First-principles data

Crystal & Symmetry & Theory & Remark & Polycrystalline transverse sound velocity [km/s] & θD from the mean sound velocity [K] \\
\hline
NiCoFe3Mn & P4mm, No. 99 & PBEsol & doubtful & 3.665 & 553.3 \\
Bi2In2Zr3Hf5 & Imm2, No. 44 & SevenNet-0 (machine-learned potential) & doubtful: it relaxed to a cell whose proportions differ from the given one's by over 8% & 1.503 & 178.0 \\
GaAlInBP4 & Pm, No. 6 & GFN1-xTB (tight binding) & - & 2.489 & 306.0 \\
Sc4Li2Al3Ga & Amm2 & PET-OMAD-S (machine-learned potential) & - & 3.142 & 387.1 \\
BiScSb2S3Te3 & Pm, No. 6 & PET-OMAD-S+D3(BJ) (machine-learned potential) & - & 1.942 & 216.9 \\
Al2Ag2TeSe3 & Fmm2, No. 42 & PBEsol & - & 1.816 & 207.1 \\
Zr2Nb2B3 & C2/m, No. 12 & PBEsol & - & 3.958 & 535.6 \\
Ni3CoB4 & Pm, No. 6 & r2SCAN & - & 4.165 & 697.9 \\